Simulation summary

NaMn2Br6 (space group C2/m, no. 12) / DFT-PBE / atomic volume: 29.4 Å³/atom
TlPb2SbTe4 (space group R-3m, no. 166) / DFT (r2SCAN) / shear modulus: 19.7 GPa / Young's modulus E: 49 GPa
RbNaPtSe2 (space group Cmc21, no. 36) / r²SCAN+rVV10 / shear modulus: 17 GPa / Young's modulus E: 44 GPa
MnZn3 (space group P63/mmc, no. 194) / DFT (r2SCAN) / mass per unit volume: 7.50 g cm⁻³ / E_compound − E_competing phases: -21 meV per atom / E_coh: 2.01 eV/atom / density of states at the Fermi level: 0.39 per eV per atom